Simulation summary

Q: What does r2SCAN+SOC give for AgMgSn [I4mm] (remark: doubtful)?
A: The density of states N(E) averaged over approximately E_F ± 0.2 eV is 0.319 states/eV per atom and the average Fermi velocity is 11.17 10⁵ m/s.

Q: What does HSE06 give for tetragonal Ti₂Nb₂CN₃ [P4mm]?
A: The density of states N(E) averaged over approximately E_F ± 0.2 eV is 0.318 states/eV per atom.

Q: What does SOGGA give for hexagonal LaRu₂Zn₃ [P6/mmm]?
A: The density of states N(E) averaged over approximately E_F ± 0.2 eV is 0.699 states/eV per atom.

Task: estimate the HSE06 result for rhombohedral Bi [R-3m] (-0.8% biaxial strain in the (11-20) plane).
Answer: density of states N(E) averaged over approximately E_F ± 0.2 eV 0.046 states/eV per atom, E_strained − E_unstrained 0.968 meV/atom and half-trace of the in-plane stress tensor (compression negative) -0.513 GPa

Task: estimate the r2SCAN result for NiCo2Si2 [P3m1] (on the lattice of NiCo2Ge2).
Answer: density of states N(E) averaged over approximately E_F ± 0.2 eV 0.794 states/eV per atom, Drude ħω_p (rms average over x, y and z) 4.041 eV, intraband plasma energy for polarisation parallel to the basal plane 4.411 eV, free-carrier plasma energy in the c direction 3.175 eV, mean ρ_0 × λ over crystal directions 11.36 10⁻¹⁶ Ω m² and ρ_0λ within the basal plane 9.456 10⁻¹⁶ Ω m²

Q: What does MS0 give for orthorhombic Sc₄As₃S [Cmmm]?
A: The density of states N(E) averaged over approximately E_F ± 0.2 eV is 0.219 states/eV per atom.

Q: What does vdW-DF2 give for rhombohedral titanium monofluoride [R3̄m] ((0001)-plane biaxial strain: -2%)?
A: The density of states N(E) averaged over approximately E_F ± 0.2 eV is 0.344 states/eV per atom and the average Fermi velocity is 1.821 10⁵ m/s.

Q: What does LDA give for orthorhombic W₂Nb [Cmcm] ((100)-plane biaxial strain: -1.2%)?
A: The density of states N(E) averaged over approximately E_F ± 0.2 eV is 0.402 states/eV per atom, the E_strained − E_unstrained is 7.905 meV/atom and the half-trace of the in-plane stress tensor (compression negative) is -6.560 GPa.

Task: estimate the WC result for cubic LaYCu₄ [F4̄3m] (keeping the LaYRu₄ lattice).
Answer: density of states N(E) averaged over approximately E_F ± 0.2 eV 1.039 states/eV per atom

Q: What does HSE06 give for tetragonal Mg₂YCu₂ [I4/mmm]?
A: The density of states N(E) averaged over approximately E_F ± 0.2 eV is 0.473 states/eV per atom.

Q: What does optB86b-vdW give for tetragonal ZrNi₂Si₂ [I4/mmm] ((110)-plane biaxial strain: -2.25%)?
A: The density of states N(E) averaged over approximately E_F ± 0.2 eV is 0.560 states/eV per atom, the E_strained − E_unstrained is 14.26 meV/atom and the half-trace of the in-plane stress tensor (compression negative) is -7.375 GPa.

Task: estimate the BLYP result for hexagonal RuZn₂Ga [P6₃/mmc].
Answer: density of states N(E) averaged over approximately E_F ± 0.2 eV 0.442 states/eV per atom

Task: estimate the rVV10 result for NbMoSe2Te2 [P3m1] (remark: doubtful: two programs disagree under rVV10).
Answer: density of states N(E) averaged over approximately E_F ± 0.2 eV 0.432 states/eV per atom

Q: What does TM give for CsCl-type MnPd ((001)-plane biaxial strain: +1.2%) (remark: not the ground state)?
A: The density of states N(E) averaged over approximately E_F ± 0.2 eV is 0.460 states/eV per atom, the spin polarization P close to the Fermi level is -44.91 %, the largest local magnetic moment (spin contribution) is 3.948 Bohr magnetons and the half-trace of the in-plane stress tensor (compression negative) is -0.977 GPa.
Measurements on unstrained MnPd (P4/mmm) find an ordered moment of 4.4 μB (for Mn, neutron diffraction).

Q: What does r2SCAN give for TaNi5 [F-43m] (+2.4% uniaxial strain along [111])?
A: The density of states N(E) averaged over approximately E_F ± 0.2 eV is 0.706 states/eV per atom, the E_strained − E_unstrained is 6.433 meV/atom and the applied uniaxial stress (σ > 0 for tension) is 7.378 GPa.

Task: estimate the HISS+SOC result for tetragonal LaPdZnGe₂ [I4̄m2].
Answer: density of states N(E) averaged over approximately E_F ± 0.2 eV 0.181 states/eV per atom

Task: estimate the r2SCAN+SOC result for tetragonal Sc₃Pd₂Ni [P4/mmm] (uniaxial [110] strain of -2%).
Answer: density of states N(E) averaged over approximately E_F ± 0.2 eV 0.585 states/eV per atom and applied uniaxial stress (σ > 0 for tension) -2.393 GPa

Q: What does optB88-vdW give for rhombohedral WRu₃Si₄ [R3] (shear strain of +0.75% between the [112̄0] and [11̄00] directions)?
A: The density of states N(E) averaged over approximately E_F ± 0.2 eV is 0.581 states/eV per atom.

Q: What does HISS give for trigonal ordered PtSe₁.₅Te₀.₅ [P3m1]?
A: The density of states N(E) averaged over approximately E_F ± 0.2 eV is 0.125 states/eV per atom.

Task: estimate the PBEsol result for tetragonal MgSc₂Pd₃ [P4/mmm] (uniaxial [110] strain of +2.4%) (remark: doubtful).
Answer: density of states N(E) averaged over approximately E_F ± 0.2 eV 0.502 states/eV per atom

Q: What does r2SCAN give for tetragonal Rh₅Ni [P4/mmm] (uniaxial [001] strain of -1%)?
A: The density of states N(E) averaged over approximately E_F ± 0.2 eV is 1.319 states/eV per atom, the E_strained − E_unstrained is 0.964 meV/atom and the applied uniaxial stress (σ > 0 for tension) is -2.578 GPa.

Q: What does r2SCAN give for tetragonal Ti₂TaVGe₂ [P4̄m2] (keeping the Ti₂ZrVGe₂ lattice)?
A: The density of states N(E) averaged over approximately E_F ± 0.2 eV is 0.585 states/eV per atom.

Q: What does HSE06 give for tetragonal CaRhN [P4₂/mmc]?
A: The density of states N(E) averaged over approximately E_F ± 0.2 eV is 0.297 states/eV per atom, the Hill shear modulus is 55.98 GPa, the polycrystalline Young's modulus (Hill) is 143.7 GPa, the elastic stiffness constant C11 is 391.2 GPa, the elastic stiffness constant C12 is 56.28 GPa and the elastic stiffness constant C13 is 59.69 GPa.

Q: What does r2SCAN give for cubic PtLiAgSb [F4̄3m]?
A: The density of states N(E) averaged over approximately E_F ± 0.2 eV is 0.279 states/eV per atom and the average Fermi velocity is 8.780 10⁵ m/s.

Q: What does r2SCAN give for orthorhombic MnPt₂ [Immm] (remark: not the ground state)?
A: The density of states N(E) averaged over approximately E_F ± 0.2 eV is 0.928 states/eV per atom, the average Fermi velocity is 3.800 10⁵ m/s, the spin polarization P close to the Fermi level is 25.83 % and the largest local magnetic moment (spin contribution) is 4.079 Bohr magnetons.

Q: What does HSEsol give for tetragonal LaHg₃Al [I4mm]?
A: The density of states N(E) averaged over approximately E_F ± 0.2 eV is 0.331 states/eV per atom.

Q: What does r2SCAN give for orthorhombic La₄CuIn₃ [Pmm2] (uniaxial [010] strain of +1%)?
A: The density of states N(E) averaged over approximately E_F ± 0.2 eV is 0.818 states/eV per atom, the E_strained − E_unstrained is 0.308 meV/atom and the applied uniaxial stress (σ > 0 for tension) is 0.395 GPa.

Task: estimate the HSE06 result for rhombohedral Ba₂AgSi [R3m].
Answer: density of states N(E) averaged over approximately E_F ± 0.2 eV 0.387 states/eV per atom, average Fermi velocity 3.762 10⁵ m/s, Hill shear modulus 7.33 GPa, polycrystalline Young's modulus (Hill) 19.07 GPa, elastic stiffness constant C11 53.49 GPa and elastic stiffness constant C12 11.22 GPa

Q: What does WC give for rhombohedral Sb₃Se₂ [R3̄m]?
A: The density of states N(E) averaged over approximately E_F ± 0.2 eV is 0.604 states/eV per atom.

Task: estimate the PBEsol result for orthorhombic LuO₃ [Cmcm].
Answer: density of states N(E) averaged over approximately E_F ± 0.2 eV 1.105 states/eV per atom

Q: What does r2SCAN give for rhombohedral BaMg₂Cu [R3m] (keeping the BaMg₂Au lattice)?
A: The density of states N(E) averaged over approximately E_F ± 0.2 eV is 0.657 states/eV per atom, the average Fermi velocity is 4.963 10⁵ m/s, the Drude ħω_p (rms average over x, y and z) is 4.402 eV, the intraband plasma energy for polarisation parallel to the basal plane is 4.922 eV, the free-carrier plasma energy in the c direction is 3.110 eV and the mean ρ_0 × λ over crystal directions is 15.88 10⁻¹⁶ Ω m².

Task: estimate the HSE06 result for tetragonal YTi₂Al₄ [I4/mmm].
Answer: density of states N(E) averaged over approximately E_F ± 0.2 eV 0.647 states/eV per atom